Calculated properties

Cu<sub>2</sub>Al<sub>2</sub>Te<sub>3</sub>S (C2, #5); r2SCAN and r2SCAN+rVV10; RI for light linearly polarised in the direction θ = 75° (from z), φ = 0° (from x) 2.846; RI for light linearly polarised in the direction θ = 15° (from z), φ = 180° (from x) 2.856
10H-silicon carbide (P3m1, #156); DFT-r2SCAN; refractive index for light polarized perpendicular to the c axis 2.562; n (E ∥ c) 2.605; vs expt.: SiC (hexagonal, P63mc): refractive index 2.583 (at 1064.2 nm, in the basal plane, 298 K); SiC (moissanite, P63mc): refractive index 2.654 (single crystal, at 755 nm, along c)
Be<sub>2</sub>TeSe (I-42d, #122); DFT-r2SCAN; refractive index for light polarized perpendicular to the c axis 2.514; n (E ∥ c) 2.518
GaSi3C3N (Pm); DFT-r2SCAN; refractive index for light polarized along the b axis 2.484; RI for light linearly polarised in the direction θ = 2° (from z), φ = 0° (from x) 2.490; RI for light linearly polarised in the direction θ = 88° (from z), φ = 180° (from x) 2.543
MgBe<sub>2</sub>Te<sub>3</sub> (Cc, #9); r2SCAN and r2SCAN+rVV10; RI for light linearly polarised in the direction θ = 38° (from z), φ = 180° (from x) 2.502; RI for light linearly polarised in the direction θ = 52° (from z), φ = 0° (from x) 2.512
lithium strontium orthosilicate (Li<sub>2</sub>SrSiO<sub>4</sub>) (P3<sub>1</sub>21, #152); DFT-r2SCAN; refractive index for light polarized perpendicular to the c axis 1.681; n (E ∥ c) 1.686
CuAlTeS (I2<sub>1</sub>2<sub>1</sub>2<sub>1</sub>, #24); DFT-r2SCAN; refractive index for light polarized along the a axis 2.724; refractive index for light polarized along the b axis 2.713; n (E ∥ c) 2.737
MgBeS<sub>2</sub> (I-42d, #122); DFT-r2SCAN; refractive index for light polarized perpendicular to the c axis 2.091; n (E ∥ c) 2.088
Ga<sub>3</sub>AlN<sub>4</sub> (Cm, #8); DFT-r2SCAN; RI for light linearly polarised in the direction θ = 62° (from z), φ = 0° (from x) 2.277